DFT results

According to DFT-PBEsol, Al<sub>2</sub>NiY [Cmcm] (after r2SCAN structural relaxation, unit cell with a < c < b) has a product of bulk resistivity and electron mean free path for current along a, with constant mean free path of 12.2 ×10⁻¹⁶ Ω m², a product of bulk resistivity and electron mean free path for current along b, with constant mean free path of 19.3 ×10⁻¹⁶ Ω m², a ρ₀λ product along c (constant mean free path approximation) of 26.1 ×10⁻¹⁶ Ω m² and a resistivity scaling figure of merit ρλ (constant-λ approximation, from orientation-averaged σ) of 17.4 ×10⁻¹⁶ Ω m². According to B2GP-PLYP-D3(BJ)//ωB97X-D3(BJ), gaseous ZrCp(OH) (name: (cyclopentadienyl)(hydroxo)zirconium) (remark: not checked against measurements) has a vertical ionization potential of 5.81 eV, an ionization energy (adiabatic) of 5.79 eV and a vertical first electron affinity of 0.14 eV. According to rev-vdW-DF2 on r2SCAN+rVV10 geometries, the reaction Hf-O + H2 → Hf-H + H-O of one molecule with one Hf-O bond in HfSiO<sub>4</sub> (amorphous) (one representative scissile bond (2.07 Å), attacked Hf centre bound to 6 O, leaving-group O bound to 1 Si and 2 Hf at 100° and 141° to the scissile bond) (remark: the same calculation in r2SCAN+rVV10 missed its lab check on reaction energies; a learned potential made the glass; other bonds change too; the search is unsure in glasses with a metal; the attacked bond doesn't fully break) has an energy of reaction from the separated gas molecule and glass, negative when energetically favored of 1.46 eV. At the HSE06 at r2SCAN's lattice level, the N<sub>O</sub>–N<sub>O</sub> center in cuprite red copper oxide (charge -1, D2d symmetry, local vibrational mode: the 3rd highest of 3, shared by the defect's N and N, 2-fold degenerate) (remark: its lab check passed, but had no case like this) shows a harmonic frequency of 708 cm⁻¹. At the DFT (r2SCAN) level, a V<sub>O</sub> center in InGaZnO<sub>4</sub> (indium gallium zinc oxide) [P2/m] (cation-ordered cell, minimum-energy defect configuration for every charge state) (remark: its two charges lie on unlike sites or axes; not checked against measurements) shows a (2+/0) level relative to the valence band maximum of 1.51 eV, a dε(+2/0)/dP, referenced to the VBM of -40 meV/GPa and a rate of change with pressure of E<sub>C</sub> − E<sub>T</sub> for the (+2/0) level of 60 meV/GPa. According to r2SCAN ΔSCF on r2SCAN+rVV10 geometries, a Br atom (bonded to Hf of the surface) of reacted HBr (split into Br (on Hf) and H (on O)) on clean monoclinic HfO<sub>2</sub>(-111) slab (adsorption density 0.76 nm⁻²) (remark: its lab check passed, but had no case like this; other products may be lower) has a Br 3d5/2 core-level binding energy (CLBE, from the surface's pre-adsorption vacuum level, aligned to one measured peak) of 73.71 eV. At the optB88-vdW//rev-vdW-DF2 level, the reaction Mo(N(CH3)2)4* → Mo(N(CH3)2)3* + N(CH3)2* on Mo(110) precovered with 4.6 NH per nm² (slab area 1.75 × 10⁻¹⁴ cm² per cell) (remark: the same calculation in rev-vdW-DF2 missed its lab check on clean surfaces' barriers; the top lies below the separated reactants or products) shows an activation energy from the adsorbed reactant of -0.02 eV, a transition-state energy referenced to the vapor-phase reactant of -2.95 eV and a coverage-induced shift of the transition-state energy from its clean-surface value, both relative to the gas phase of 0.98 eV. At the RPBE//rev-vdW-DF2 level, *Mo(NH<sub>2</sub>)F<sub>3</sub> + *H → *Mo(NH<sub>2</sub>)F<sub>2</sub> + *HF over Mo/N-terminated β-phase Mo<sub>2</sub>N(001) shows an E<sub>a</sub> relative to separately adsorbed reactants of 1.69 eV. At the rev-vdW-DF2 level, CHCNCH on the Al/Ir-terminated (110) surface of IrAl (remark: this method missed its lab check) shows a ΔE<sub>form</sub> with CH<sub>4</sub>, NH<sub>3</sub> and H<sub>2</sub> gases as the energy reference of 4.67 eV. At the ωB97M-V//ωB97X-D3(BJ) level, MnH(CO)<sub>3</sub>⁻(g) → MnH(CO)<sub>2</sub>⁻(g) + CO(g) (remark: not checked against measurements; spin-contaminated) shows a ΔE of dissociation at 0 K of 0.96 eV. At the r2SCAN+rVV10 level, one molybdenum atom on an unsupported, defect-free monolayer of 1T-HfS<sub>2</sub> (remark: not checked against measurements) shows a barrier to cross the sheet from its landing position of 2.85 eV. At the ωB97M-V/SMD//B3LYP-D4 with no outer waters level, [Ce(C<sub>4</sub>H<sub>4</sub>O<sub>6</sub>)(H<sub>2</sub>O)<sub>6</sub>]+ in aqueous media (dodecahedral, doublet, ligand bound by 2 carboxyl O, protonated at alcohol O ×2; ligand, in any protonation state: L-tartrate) shows a minimum Wiberg bond order between Ce and a carboxyl O of the ligand of 0.40, a maximum bond order (Wiberg) between Ce and a coordinated carboxyl O of 0.44, a WBI_min(Ce–OH2) of 0.29 and a largest Wiberg index between cerium and any aqua ligand of 0.31. According to hybrid DFT (HSE06), wurtzite AlN with In on 4.17% of the cation sites (stress-free, one quasi-random Al46In2N48 cell) (remark: the same calculation in r2SCAN+rVV10 missed its lab check) has an electromechanical coupling coefficient k_t² of 6.7 %. According to r2SCAN ΔSCF on r2SCAN+rVV10 geometries, a C atom (bonded to H and 2 C; C-C 1.39 Å) of gaseous benzaldehyde (isolated molecular species) has a C 1s core ionization energy (vacuum-level reference, calibrated using one measured peak) of 290.76 eV, a C 1s core-level shift with respect to C bound to 4 H atoms in gaseous CH<sub>4</sub> of -0.08 eV, an initial-state contribution to the carbon 1s chemical shift from carbon with 4 bonded hydrogen neighbours in CH<sub>4</sub> vapour of 1.36 eV and a final-state term of ΔBE(C 1s) vs. gas-phase CH<sub>4</sub> (reference C bonded to 4 H) of -1.44 eV. At the optB88-vdW//rev-vdW-DF2 level, the reaction Ta(CH3)* + H* → Ta* + CH4* on N-terminated ε-TaN(10-11) (remark: this method puts whole depositions too far uphill) shows a reaction energy relative to isolated adsorbed species, without coadsorbate interactions of 1.26 eV. At the transition-state theory on optB88-vdW//r2SCAN+rVV10 level, pentakis(dimethylamido)tantalum adsorbed on clean W(110) (1.13 nm² of surface per supercell) (remark: not checked against measurements; the adsorbed molecule has a nearly broken bond) shows a k<sub>B</sub> T² d ln k<sub>des</sub>/dT for molecular desorption at 250 °C of 1.96 eV, a log10[k<sub>des</sub>,mol (s⁻¹)] at 150 °C of -0.9, a log10[k<sub>des</sub>,mol (s⁻¹)] at 250 °C of 3.6, a log10[k<sub>des</sub>,mol (s⁻¹)] at 350 °C of 6.6 and a log10[k<sub>des</sub>,mol (s⁻¹)] at 450 °C of 8.7. According to HSE06 + Boltzmann transport with a constant mean free path, GeLuPt [Pnma] (r2SCAN-optimized geometry with lattice parameters b < a < c) (remark: the same calculation in r2SCAN missed its lab check; so anisotropic that a polycrystal's value can lie far from the mean) has an apparent charge-carrier density from the modulus of the mean Hall constant at 295 K of 2.64 ×10²² cm⁻³ and a Hall-effect mobility at 295 K per nm of carrier mean free path of 1.35 cm2/V·s. According to RPBE//rev-vdW-DF2, the reaction CH3N(C)CH2CNCH3* + O* → CH3N(C)CH2CNCH2* + OH* on Ni(111) (remark: not checked against measurements) has a reaction energy relative to isolated adsorbed species, without coadsorbate interactions of 0.81 eV. According to G0W0@r2SCAN + r2SCAN+rVV10 relaxation energies, Ni on Ge's site in α-GeSe [Pnma] (remark: less sure for a partly filled d or f shell; not converged with the cell's size; not checked against measurements) has a (-/2-) level relative to the valence band maximum of 1.08 eV. According to LAK on r2SCAN geometries, hexagonal GaN (P63mc) in which Te substitutes for 1.39% of the N (dopant concentration 6.1×10²⁰ cm⁻³) (neutral dopants in a periodic supercell, undoped r2SCAN lattice parameters, without SOC) (remark: not checked against measurements) has a Fermi level position above the CBM of 0.914 eV. At the rev-vdW-DF2//r2SCAN+rVV10 level, bis(ethylcyclopentadienyl)ruthenium adsorbed on a full inhibitor layer of acetylacetone (enol) (bound by Hacac + OH* → C5H7O2* + H2O; 2.8 per nm²) on wurtzite CoO(0001) with 5.7 bridging OH per nm² (a model of cobalt's native oxide) (1.40 nm² cell) (remark: not checked against measurements; this method nearly closes the oxide's gap) shows a molecular adsorption energy (negative if bound) of -0.69 eV. According to RPBE//rev-vdW-DF2, scission of surface-bound Al(C<sub>2</sub>H<sub>5</sub>)<sub>3</sub>I into surface-bound Al(C<sub>2</sub>H<sub>5</sub>)<sub>2</sub>I and C<sub>2</sub>H<sub>5</sub> on the Al/Sc termination of Al<sub>3</sub>Sc(111) (remark: no saddle, as the path falls straight to the products) has an E<sub>a</sub> along the proposed path (from the adsorbed reactant) of 0.54 eV. According to hybrid DFT (HSE06), the N<sub>O</sub>–F<sub>O</sub> center in α-aluminum(III) oxide (global-minimum configuration found for each charge state) (remark: not checked against measurements) has a ΔE^f (q = 0, hydrostatic, ΔV/V<sub>0</sub> = -1.5%) of 96 meV, a ΔE^f (q = 0, hydrostatic, ΔV/V<sub>0</sub> = +1.5%) of -96 meV, a formation energy at -2% (001) biaxial strain relative to the unstrained crystal, q = 0 of 192 meV, a formation energy at +2% (001) biaxial strain relative to the unstrained crystal, q = 0 of -200 meV, a change in defect formation energy at -1% strain under uniaxial stress along [100] for charge state 0, most favorable orientation of 7 meV and a change in defect formation energy at +1% strain under uniaxial stress along [100] for charge state 0, most favorable orientation of -61 meV. According to optB88-vdW//rev-vdW-DF2, the reaction 2 RuCp2(g) + 3 SiH2I2(g) → Ru2Si3(s) + 10 C2H2(g) + 3 H2(g) + 3 I2(g) (remark: this method missed its lab check, putting depositions too far uphill) has an E<sub>elec</sub>(products) − E<sub>elec</sub>(reactants) of 21.19 eV, a Δ<sub>r</sub>G at 200 °C, p<sub>i</sub> = 1 bar for every gas of 12.09 eV, a Δ<sub>r</sub>G at 300 °C, p<sub>i</sub> = 1 bar for every gas of 10.40 eV and a Δ<sub>r</sub>G at 400 °C, p<sub>i</sub> = 1 bar for every gas of 8.69 eV. According to PBE0-D3(BJ), the gas-phase reaction GaMe(OH)2 → GaMe(OH) + OH has a Ga-L bond length in the reactant (L = leaving ligand, bound through O) of 1.785 Å, a total Wiberg-Mayer bond order to the leaving ligand of 0.84, a compliance-based force constant of the bond that breaks of 358 N/m, a q<sub>Bader</sub>(leaving ligand) in the reactant of -0.66 e and a vertical electronic dissociation energy (unrelaxed fragments) of 440 kJ/mol. According to rev-vdW-DF2//r2SCAN+rVV10, the ligand transfer F* + SiCl4 → Cl* + SiFCl3, which hands Cl to a top Zr atom (originally bonded to 5 F and 3 O) on fluorinated monoclinic ZrO2(-111), with 18.0 F per nm² (1.33 nm² cell) (remark: r2SCAN+rVV10 missed its lab check on barriers; a higher saddle may lie on the way; includes a rearrangement after desorption; the starting site has a lower form; the surface is metastable, as it has a lower form) has an overall energy barrier, desorption included (largest energy rise from any state to any later state) of 1.04 eV. According to DFT-PBEsol, the Sc adatom on CrB-structured ScSi(110) with Si termination (ideal surface with the energetically preferred termination) (remark: the same calculation in r2SCAN missed its lab check on pure metals' adatoms; uses lower magnetic states in which it wasn't relaxed; this ideal face wouldn't be stable in equilibrium) has a hopping barrier along [001] of 1.05 eV and a migration energy barrier transverse to [001] of 1.44 eV. According to PBEsol Born charges, the cell's unreacted O-H bonds (4, held in place) around the step O-H* + SiPh(OMe)3 → O-SiPh(OMe)2* + MeOH on OH-terminated amorphous SiO<sub>2</sub> (4.1 OH nm⁻²) (computational cell 1.5 nm² in area) (remark: not checked against measurements; one small patch, and a learned potential made the glass; rough, from few k-points) has a total IR int. of their str. modes (before step, out-of-plane E-field) of 34 km/mol. At the RPBE ΔSCF on r2SCAN+rVV10 geometries level, a C atom (in C4MoO4; bonded to O and Mo, and to Rh of the surface) of reacted Mo(CO)6 (split into C4MoO4 (on Rh) and 2 × CO (on Rh)) on clean Rh(111) (adsorption density 1.01 nm⁻²) (remark: not checked against measurements; other products may be lower) shows a C 1s core-level shift (work function of the adsorbate-free surface added) with respect to C bound to O and Mo in gaseous molybdenum hexacarbonyl of -3.07 eV. According to ωB97M-V//ωB97X-D3(BJ), the gas-phase dissociative ionization e⁻ + CMe → C⁺ + CH3 + 2 e⁻ (remark: not checked against measurements) has a thermochemical threshold E<sub>th</sub>(0 K) of 15.10 eV. According to r2SCAN+rVV10, barium-doped Hf<sub>0.5</sub>Zr<sub>0.5</sub>O<sub>2</sub> in the polar Pca2_1 phase, Ba on 3.12% of cation sites with compensating V_O on 1.56% of O sites ((111)-oriented film, ε = 0% (biaxial), one Zr<sub>16</sub>Hf<sub>15</sub>BaO<sub>63</sub> special quasirandom structure, monodomain, x1 along the long cell axis, x3 along P referenced to fluorite) (remark: not checked against measurements) has a piezoelectric tensor component e<sub>33</sub> of -1.55 C m⁻², a piezoelectric tensor component e<sub>31</sub> of -1.58 C m⁻², a piezoelectric tensor component e<sub>32</sub> of -1.80 C m⁻², a piezoelectric tensor component e<sub>15</sub> of -0.25 C m⁻² and a piezoelectric tensor component e<sub>24</sub> of 0.60 C m⁻². At the scalar-relativistic r2SCAN level, a single gas-phase pair of neutral Li and C atoms (lowest electronic state found, interaction energy divided by the bare nuclear Coulomb repulsion) (remark: not checked against measurements) shows a screening function at r = 1.2 Å of 0.0110, a screening function at r = 1.3 Å of 0.00192, a screening function at r = 1.4 Å of -0.00518 and a screening function at r = 1.5 Å of -0.0106.